First-principles data

crystal & space group & case & theory & remark & result \\
\hline
a-HfO2 slab with 6.7 surface OH per nm² & - & H2 adsorbed on a full inhibitor layer of butanethiol (bound by BuSH + OH* → C4H9S* + H2O; 3.3 per nm²), cell footprint 1.19 nm² & transition-state theory on rev-vdW-DF2//r²SCAN+rVV10 & r2SCAN+rVV10 missed its lab check on layers' densities and losses; one patch of a glass that a learned potential made & log10 of the rate coefficient for molecular desorption in s⁻¹ at 450 °C 13.1 \\
α-quartz silica & P3_221, trigonal & Sn_Si-F_O associate, charge state +1 & r2SCAN & - & net atomic charge from Bader analysis for one O atom 2.0 Å from the center of the defect -1.37 e; avg. Bader charge (2 O sites, 2.1 Å from defect center) -1.39 e; net atomic charge from Bader analysis for one Si atom 2.9 Å from the center of the defect 3.24 e; avg. Bader charge (2 Si sites, 3.3 Å from defect center) 3.23 e; net atomic charge from Bader analysis for one Si atom 3.4 Å from the center of the defect 3.22 e; net atomic charge from Bader analysis for one O atom 3.4 Å from the center of the defect -1.61 e \\
(-111) surface of β-ZrF4 & - & reaction Zr* + 4 F* + 2 Al(CH3)3(g) → Zr vacancy + ZrF2(CH3)2(g) + 2 AlF(CH3)2(g) at a top Zr atom (originally bonded to 6 F), simulation cell with a 1.80 nm² cross-section parallel to the surface & RPBE//r²SCAN+rVV10 & r2SCAN+rVV10 missed its lab check on which materials etch & overall reaction energy per atom removed 1.15 eV \\
wet-chemical Si-Si bond oxidation by aqueous peracetic acid in a SiH2(OH)-Si(SiH3)3 cluster representing silicon & - & reactants plus 3 explicit H2O, etchant conc. 1 M, multistep oxidative route & ωB97M-V/SMD//B3LYP-D4 & this method missed its lab check & ΔE‡_elec(gas) contribution to ΔG‡ (25 °C) 4.0 kJ/mol; continuum solvation contribution to the Gibbs energy of activation at 25 °C 3.5 kJ/mol; ZPE contribution to ΔG‡ at 25 °C 8.5 kJ/mol; thermal enthalpy correction to ΔG‡ (excluding ZPE) at 25 °C -4.4 kJ/mol; −TΔS‡ at 25 °C 66.1 kJ/mol \\
C & Fd-3m & F on C's site, neutral, 1 unpaired electron, 1e20 defects/cm³ & HSE06 (partly with r²SCAN force constants) + T-matrix and Boltzmann transport & the same calculation in r2SCAN missed its lab check; leaves out scattering by the defect's spin or reorientation; from a small supercell, whose images affect the defect strongly & average defect scattering rate of 4 THz phonons from the force-constant difference alone 0.49 ns⁻¹; average defect scattering rate of 6 THz phonons from the force-constant difference alone 2.9 ns⁻¹; average defect scattering rate of 8 THz phonons from the force-constant difference alone 13 ns⁻¹; average defect scattering rate of 12 THz phonons from the force-constant difference alone 250 ns⁻¹; average defect scattering rate of 16 THz phonons from the force-constant difference alone 140 ns⁻¹; average defect scattering rate of 24 THz phonons from the force-constant difference alone 130 ns⁻¹ \\
magnesium- and hafnium-codoped wurtzite AlN, with 16.7% and 16.7% of cation sites occupied, respectively & - & zero pressure, one Al32Mg8Hf8N48 SQS & r²SCAN+rVV10 & - & longitudinal wave velocity along the c axis at constant electric displacement 7.71 km s⁻¹ \\
SiH2(NHtBu)2 adsorbed on bare C54-TiSi2(001) & - & coverage 0.64 per nm², intact & optB88-vdW & the slab relaxes otherwise than in r2SCAN+rVV10; the thin slab distorts; the surface is metastable, as it has a lower form; at best metastable, as a reacted form is lower in r2SCAN+rVV10 & closest bonding distance of adsorbate H to surface Ti 1.92 Å \\
wurtzite ZnO with Li on 4.17% of the cation sites and In on 4.17% of the cation sites & - & stress-free, one quasi-random Zn44Li2In2O48 cell, single domain & PBEsol & not checked against measurements & stiffness coefficient C11 191 GPa; stiffness coefficient C12 116 GPa; stiffness coefficient C13 102 GPa; stiffness coefficient C33 199 GPa; stiffness coefficient C44 35 GPa \\
4H-silicon carbide & - & Fe_Si, 4H polytype, charge +1, spin 3/2, on the hexagonal site of Si, about C3v symmetry, nucleus: C with 4 Si at 1.88 to 1.90 Å, 4.77 Å from the atom with the most spin, mean of 3 alike & DD-PBE0 on HSE06 geometries & the ground state is unsure & isotropic ¹³C hyperfine coupling constant 2.14 MHz; dipolar ¹³C hyperfine coupling constant T (A∥ = a_iso + 2T) -0.19 MHz; atomic spin population (Voronoi partitioning) 0.000 electrons \\
aqueous cleavage of the Si-O bond of Si(OH)3-OSiH3 (a cluster model of SiO2) by water (helped by acetic acid) & - & with 3 extra explicit water molecules and 1 M etchant, via an associative route & B3LYP-D4/C-PCM & this method missed its lab check & Gibbs free energy increase at 25 °C between the two points that define the ωB97M-V barrier 77.7 kJ/mol \\
bare Ru(0001) surface & - & tetrakis(dimethylamido)hafnium adsorbed on a full inhibitor layer of benzenethiol (bound by PhSH → C6H5* + S* + ½ H2; 1.9 per nm²), less one molecule per cell,, cell footprint 1.57 nm² & rev-vdW-DF2//r²SCAN+rVV10 & not checked against measurements & ΔE_ads for the molecularly adsorbed state (negative = stable) -1.33 eV \\
reduced-density amorphous InGaZnO4 (ρ = 5.24 g cm⁻³) & - & O atom (bonded to 2 In and 1 Zn; 3.88 Å from the defect) at interstitial H (charge -1; as a hydroxyl; nearest metals In at 2.6 Å, In at 2.6 Å, Ga at 2.7 Å, Ga at 2.8 Å and In at 2.8 Å) & LAK on r²SCAN geometries & such values missed their lab check; a learned potential made the glass; metals trap two of the electrons, and in HSE06 such forms are almost never as stable as charge +1 & nuclear quadrupole coupling constant C_Q of ¹⁷O 3.89 MHz \\
amorphous InGaO_x (In/Ga = 3/1) & - & O atom (bonded to 4 In at 2.14 to 2.47 Å), non-defective cell, melt-quench realization 2 & r²SCAN with semicore states & such values missed their lab check; a learned potential made the glass & nuclear quadrupole coupling constant C_Q of ¹⁷O -1.85 MHz \\
gaseous Co(Me-amd)2 & - & Me-amd: N,N'-dimethylacetamidinate & PBE0-D3(BJ) & a ground state's spin is unsure & shortest bond length from the central Co to a ligand N atom 2.016 Å; maximum Co-N bond length (center to ligand) 2.02 Å; IAO atomic charge at the Co centre 1.20 e; Bader charge of the central Co atom 1.23 e \\
amorphous InZnO_x (In/Zn = 5/1) & - & Zn atom (bonded to 5 O; 3.78 Å from the defect) at interstitial H (charge +1; as a hydroxyl; nearest metals In at 2.4 Å, Zn at 2.5 Å, In at 2.6 Å, Zn at 2.9 Å and In at 3.2 Å) & r2SCAN & not checked against measurements; a learned potential made the glass; without the cell's charged background, about 0.2 eV higher per unit of positive charge; with the core hole its sign may differ & initial-state contribution to the Zn 1s binding energy shift from the average over Zn atoms in the defect-free film -0.04 eV; Zn 1s binding energy shift without final-state effects, relative to the same atom in the absence of the defect 0.03 eV \\
F on O's site in amorphous In-Ga oxide (In:Ga = 2:1) & - & at an O site originally bonded to Ga at 1.83 Å, In at 2.03 Å, In at 2.11 Å, Fermi level at the conduction band minimum, against ½F2 and ½O2 & DD-PBE0 & a learned potential made the glass; not checked against measurements; one site in one model & defect formation energy, q = +1 -0.65 eV \\
SiH3N(CH3)2 adspecies on the Si termination of CoSi2(111) & - & - & r²SCAN+rVV10//rev-vdW-DF2 & the same calculation in rev-vdW-DF2 missed its lab check & energy of adsorption (negative = exothermic) -1.15 eV; E_f (vs. CH4(g), NH3(g), SiH4(g), H2(g)) 0.71 eV \\
Rh(111) under a methylated silica monolayer that faces it with 2 metal-bound oxygens and 2 hydroxyl groups per Si8O12 cell & - & a model of a low-k dielectric & RPA & not checked against measurements; an idealized interface; sensitive to the k-points & energy gained as the hydroxylated monolayer bonds to the metal and releases H2 (positive if favorable) 0.122 J/m² \\
surface dissociation step AlHF* + * → AlF* + H* on Al/Ir-terminated IrAl(110) & - & - & harmonic transition-state theory on rev-vdW-DF2 & this method missed its lab check on barriers; a bond is so stretched that an adsorbate may be little more than its pieces & log10 of the forward rate constant in s⁻¹ at 200 °C 12.3; log10 of the forward rate constant in s⁻¹ at 300 °C 12.4; log10 of the forward rate constant in s⁻¹ at 400 °C 12.6 \\
a-Si3N4 slab terminated by NH2 (4.3 nm⁻²) and NH (4.3 nm⁻²) & - & reaction N-H* + Ti(NMe2)4 → N-Ti(NMe2)3* + HNMe2 (Ti(NMe2)4 = tetrakis(dimethylamido)titanium) at a full inhibitor layer of acetic acid (bound by AcOH + NH2* → C2H3O2* + NH3; 4.3 per nm²), less one molecule per cell,, cell footprint 1.16 nm² & r²SCAN+rVV10 & not checked against measurements; from a constrained structure, not a true saddle; its edge-sharing tetrahedra may be unusually reactive; one patch of a glass that a learned potential made; the slab has a lower form & transition-state energy referenced to the reactants at infinite separation 0.10 eV; Ea from the adsorbed state 0.98 eV; transition-state destabilization by the inhibitor (positive if raised), inhibited minus uninhibited surface at their respective best sites 0.50 eV \\
silicon-I & - & Be_Si, charge -1, spin 1/2, about C3v symmetry, nucleus: Si with 4 Si at 2.36 Å, 7.6 Å from the atom with the most spin, mean of 3 alike & PBEsol on HSE06 geometries & probably depends on the cell's size; the isotropic part lacks core polarization & A_iso(²⁹Si) -1.68 MHz; anisotropic ²⁹Si hyperfine constant b (A∥ = a + 2b) -1.21 MHz \\
beta-Ga2O3 & C2/m & Ni on Ga's site, charge -1, spin 1, on the Ga site with 6 O at a mean 2.00 Å, about Cs symmetry, nucleus: Ga with 4 O at 1.80 to 1.88 Å, 3.35 Å from the atom with the most spin, mean of 2 alike & DD-PBE0 on HSE06 geometries & - & ⁶⁹Ga quadrupolar coupling constant CQ 19.3 MHz; atomic spin population (Voronoi partitioning) 0.003 electrons \\
C2H5* + O* → CH3CH* + OH* on Co(0001) & - & - & rev-vdW-DF2 & not checked against measurements & reaction energy for separately adsorbed reactants and products 0.12 eV \\
substitutional sulfur impurity on a host site 2.2 Å below the stepped (211) face of rhodium & - & sulfur relaxes away from the ideal site & rev-vdW-DF2 & this method missed its lab check on pure metals; metastable, as the impurity lies over 1 eV lower away from the site & ΔE for host + H2S(g) → host with S replacing one Rh + H2(g) + Rh(s) 0.47 eV \\